gaseous SnMe(OH)3, name: trihydroxo(methyl)tin / binary-encounter-Bethe (BEB) theory on G0W0 levels//ωB97X-D3(BJ) (remark: not checked against measurements) / electron-impact ionisation rate coefficient for Maxwellian electrons at kT = 2 eV: 1.7e-16 m³/s / electron-impact ionisation rate coefficient for Maxwellian electrons at kT = 3 eV: 1.7e-15 m³/s / electron-impact ionisation rate coefficient for Maxwellian electrons at kT = 5 eV: 1.3e-14 m³/s / electron-impact ionisation rate coefficient for Maxwellian electrons at kT = 10 eV: 7.8e-14 m³/s
gaseous SnH3(CF3), name: trihydrido(trifluoromethyl)tin / binary-encounter-Bethe (BEB) theory on G0W0 levels//ωB97X-D3(BJ) (remark: not checked against measurements) / electron-impact ionisation rate coefficient for Maxwellian electrons at kT = 2 eV: 1e-16 m³/s / electron-impact ionisation rate coefficient for Maxwellian electrons at kT = 3 eV: 1.1e-15 m³/s / electron-impact ionisation rate coefficient for Maxwellian electrons at kT = 5 eV: 9.1e-15 m³/s / electron-impact ionisation rate coefficient for Maxwellian electrons at kT = 10 eV: 5.6e-14 m³/s
gaseous BH(OH2), name: aquahydridoboron / binary-encounter-Bethe (BEB) theory on G0W0 levels//ωB97X-D3(BJ) (remark: not checked against measurements; a structure keeps a stray imaginary mode) / electron-impact ionisation rate coefficient for Maxwellian electrons at kT = 2 eV: 1e-15 m³/s / electron-impact ionisation rate coefficient for Maxwellian electrons at kT = 3 eV: 4.5e-15 m³/s / electron-impact ionisation rate coefficient for Maxwellian electrons at kT = 5 eV: 1.7e-14 m³/s / electron-impact ionisation rate coefficient for Maxwellian electrons at kT = 10 eV: 5.9e-14 m³/s
gaseous V(O)Me2, name: dimethyloxovanadium / binary-encounter-Bethe (BEB) theory on Hartree-Fock orbitals with an ωB97M-V threshold (remark: not checked against measurements) / electron-impact ionisation rate coefficient for Maxwellian electrons at kT = 2 eV: 2.2e-16 m³/s
gaseous BiF3, name: bismuth trifluoride / binary-encounter-Bethe (BEB) theory on G0W0 levels//ωB97X-D3(BJ) (remark: not checked against measurements) / electron-impact ionisation rate coefficient for Maxwellian electrons at kT = 2 eV: 3.8e-17 m³/s / electron-impact ionisation rate coefficient for Maxwellian electrons at kT = 3 eV: 5.4e-16 m³/s / electron-impact ionisation rate coefficient for Maxwellian electrons at kT = 5 eV: 5.3e-15 m³/s / electron-impact ionisation rate coefficient for Maxwellian electrons at kT = 10 eV: 3.7e-14 m³/s
gaseous IrCp(C2H4), name: (cyclopentadienyl)(ethylene)iridium / binary-encounter-Bethe (BEB) theory on G0W0 levels//ωB97X-D3(BJ) (remark: not checked against measurements) / electron-impact ionisation rate coefficient for Maxwellian electrons at kT = 2 eV: 2e-15 m³/s / electron-impact ionisation rate coefficient for Maxwellian electrons at kT = 3 eV: 1.1e-14 m³/s / electron-impact ionisation rate coefficient for Maxwellian electrons at kT = 5 eV: 5.2e-14 m³/s / electron-impact ionisation rate coefficient for Maxwellian electrons at kT = 10 eV: 2.2e-13 m³/s
gaseous Zr(MeCp), name: (methylcyclopentadienyl)zirconium / binary-encounter-Bethe (BEB) theory on G0W0 levels//ωB97X-D3(BJ) (remark: not checked against measurements; a ground state's spin is unsure) / electron-impact ionisation rate coefficient for Maxwellian electrons at kT = 2 eV: 5.3e-15 m³/s / electron-impact ionisation rate coefficient for Maxwellian electrons at kT = 3 eV: 2e-14 m³/s / electron-impact ionisation rate coefficient for Maxwellian electrons at kT = 5 eV: 6.9e-14 m³/s / electron-impact ionisation rate coefficient for Maxwellian electrons at kT = 10 eV: 2.3e-13 m³/s
gaseous SiF2ClI, name: chlorodifluoroiodosilane / binary-encounter-Bethe (BEB) theory on G0W0 levels//ωB97X-D3(BJ) (remark: not checked against measurements) / electron-impact ionisation rate coefficient for Maxwellian electrons at kT = 2 eV: 2.5e-16 m³/s / electron-impact ionisation rate coefficient for Maxwellian electrons at kT = 3 eV: 2.2e-15 m³/s / electron-impact ionisation rate coefficient for Maxwellian electrons at kT = 5 eV: 1.6e-14 m³/s / electron-impact ionisation rate coefficient for Maxwellian electrons at kT = 10 eV: 8.4e-14 m³/s